Simulation summary

MACE-MPA-0 (machine-learned potential) gives AlIn3Sb2Bi2 in Fmm2 (-1% uniaxial strain along [010]) a strain energy of 0.183 meV/atom and an applied uniaxial stress (σ > 0 for tension) of -0.185 GPa.
LDA gives TiO2 in Fd-3m (+0.75% biaxial strain parallel to (001)) a strain energy of 0.489 meV/atom and an avg. in-plane stress (+ = tension) of 0.469 GPa.
PBEsol predicts that Pd6AlBi in P4/mmm (-1% uniaxial strain along [001]) has a strain energy of 0.554 meV/atom and an applied uniaxial stress (σ > 0 for tension) of -1.167 GPa.
PW91 gives rock salt PbSe (-1.6% biaxial strain parallel to (001)) a strain energy of 6.788 meV/atom and an avg. in-plane stress (+ = tension) of -2.349 GPa.
PBEsol predicts that ScGaInAlO6 in Cm (+0.8% [010] uniaxial strain) has a strain energy of 0.520 meV/atom and an applied uniaxial stress (σ > 0 for tension) of 1.917 GPa.
PBE+D3(BJ) predicts that HfSnSe4 in P-3m1 (-0.8% biaxial strain parallel to (0001)) has a strain energy of 1.426 meV/atom and an avg. in-plane stress (+ = tension) of -1.114 GPa.
LDA predicts that Sn2OF2 in C2/m (-1% biaxial strain parallel to (001)) has a strain energy of 0.539 meV/atom and an avg. in-plane stress (+ = tension) of -0.594 GPa.
PBE gives Mg10TlGa in C2 (-1.5% biaxial strain in the (001) plane) (remark: doubtful) a strain energy of 2.127 meV/atom.
PBEsol predicts that Y2Sc2GaN5 in R3m (-3% biaxial strain parallel to (0001)) has a strain energy of 31.13 meV/atom and an avg. in-plane stress (+ = tension) of -14.26 GPa.
LAK predicts that monoclinic AlNbO4 (+2.4% strain along the [100] axis, no transverse cell relaxation) has a strain energy of 5.797 meV/atom and an applied uniaxial stress (σ > 0 for tension) of 6.683 GPa.
Stillinger-Weber (force field) gives Cd2ZnTe3 in Cm (-1% [001] uniaxial strain) a strain energy of 0.554 meV/atom and an applied uniaxial stress (σ > 0 for tension) of -0.547 GPa.
PET-OMat-S (machine-learned potential) gives InAlPSb in Pmm2 (+2% biaxial strain parallel to (001)) a strain energy of 5.384 meV/atom and an avg. in-plane stress (+ = tension) of 1.532 GPa.